Computed values

We ran LDA on Cl₂H₂MnO in Pnma and found that its largest atomic spin magnetic moment is 4.798 Bohr magnetons.
When Zr substituting for Ta (Zr_{Ta}) (10-fold site) in RuSi₂Ta₂ in C2/m (1 out of 12) is calculated with r2SCAN+rVV10, the density of states within about 0.4 eV of the Fermi energy is 0.442 states/eV per atom.
When LiVSi2O6 in C2/c is calculated with r2SCAN+D3(BJ), the largest atomic spin magnetic moment is 1.615 Bohr magnetons.
We ran N12 on a free-standing 2D crystal of ordered PtS₀.₅Se₀.₇₅Te₀.₇₅ in Cm (1L) (remark: doubtful) and found that its electron affinity is 3.79 eV.
We ran SevenNet-0 (machine-learned potential) on a neutral Zn vacancy (V_{Zn}) in CdMgO₃Zn in P-4m2 (48-atom simulation cell, with respect to the elemental phases) and found that its defect formation enthalpy ΔH_f is 5.25 eV.
When a neutral Mg vacancy (14-fold site) in Mg4Zn3 in P6/mmm (42-atom cell, Zn-rich) is calculated with GGA-PBEsol (remark: doubtful), the defect formation enthalpy ΔH_f is 0.83 eV.
We ran r²SCAN on Co₄FePd₂Pt₃ in Pmm2 and found that its density of states within about 0.4 eV of the Fermi energy is 0.763 states/eV per atom, its spin polarization ratio near the Fermi energy is -60.72 % and its largest atomic spin magnetic moment is 3.235 Bohr magnetons.
When the (100) surface of MoRu in C2 (3.5 Å film) is calculated with vdW-DF-cx (remark: doubtful: it includes the strain energy of another functional's geometry), the surface formation energy is 3.34 J/m2.
When N substituting for O in LaSnO in P4/nmm (1 in 8) is calculated with r²SCAN (remark: doubtful), the density of states within about 0.4 eV of the Fermi energy is 0.292 states/eV per atom.
We ran r²SCAN on a neutral Hf-on-Cu antisite defect (Hf_{Cu}) (site 2 of 2) in Cu₃GaHf₂ in Fmmm (36-atom host supercell) and found that its mean outward relaxation of the nearest neighbours around the defect is 0.049 angstrom and its maximum host-atom displacement is 0.573 angstrom.
We ran SCAN+rVV10 on a neutral Ge-on-Ir antisite defect (Ge_{Ir}) (4-fold site) in Ge₆Ir₇Y₄ in Im-3m (34-atom simulation cell, with respect to the elemental phases) (remark: doubtful: it includes the strain energy of another functional's geometry) and found that its defect formation enthalpy ΔH_f is 0.76 eV.
When ordered Hg₀.₂₅Zn₀.₇₅S₀.₂₅Te₀.₇₅ in Amm2 is calculated with r2SCAN+rVV10, the hole conductivity effective mass (directional harmonic mean) is 0.171 m₀.
We ran HSE06 on the (100) molybdenum diphosphide surface in Cmc2₁ (6.2 Å thin film) and found that its work function Φ is 4.43 eV.
When FeGa₃Mg₂ in Cmcm is calculated with PET-OMat-S (machine-learned potential), the arithmetic mean of the Voigt and Reuss shear moduli is 37.03 GPa, the Young's modulus (Voigt–Reuss–Hill average) is 97.70 GPa, the Poisson's ratio ν_H in the Hill approximation is 0.319, the polycrystalline P-wave velocity is 5.099 km/s, the transverse sound velocity v_t of the polycrystalline aggregate is 2.628 km/s and the Debye temperature Θ_D from the average sound velocity is 346.3 K.
When the (11-20) F₆InZn surface in R-3 (13.2 Å thin film) is calculated with GGA-PBEsol, the surface formation energy is 0.48 J/m2.
We ran LDA on the (110) AlOTi₃ surface in Cmcm (11.6 Å thin film) and found that its density of states within about 0.2 eV of the Fermi energy is 0.889 states/eV per atom.
We ran MACE-MPA-0 (machine-learned potential) on Hf2TiAl3 in P63/mmc and found that its arithmetic mean of the Voigt and Reuss shear moduli is 73.79 GPa, its Young's modulus (Voigt–Reuss–Hill average) is 186.6 GPa, its elastic stiffness c11 is 227.1 GPa, its elastic stiffness c12 is 78.76 GPa, its elastic stiffness c13 is 87.53 GPa and its elastic stiffness c33 is 226.3 GPa.
When the (110) beta-barium hexafluorozirconate surface (6.3 Å thin film) is calculated with r2SCAN+D3(BJ)-ATM, the surface formation energy is 0.45 J/m2.
When the (11-20) BiCl₆CoRb surface in P312 (10.0 Å thin film) is calculated with HSE06, the theoretical VBM–CBM gap is 3.74 eV.
When the (010) O₃VZn surface in Cmcm (5.1 Å thin film) is calculated with PBEsol+U+SOC, the ionization potential is 6.58 eV.
We ran BLYP on the (001) ordered Ge₀.₄Si₀.₆ surface in C2/c (slab thickness 15.5 Å, H-passivated) and found that its ionization potential is 5.53 eV.
When Zr substituting for Mg (Zr_{Mg}) in ilmenite-type magnesium metasilicate (1 out of 8) is calculated with rev-vdW-DF2, the cell spin magnetic moment is 1.999 Bohr magnetons and the largest atomic spin magnetic moment is 1.293 Bohr magnetons.
We ran r²SCAN on the (10-10) AlMn₂O₆ surface in P-31m (8.1 Å thin film) and found that its work function Φ is 6.37 eV.
We ran vdW-DF-cx on Ga3PAs2 in C2 (remark: doubtful: it includes the strain energy of another functional's geometry) and found that its heat of formation is -0.33 eV per atom.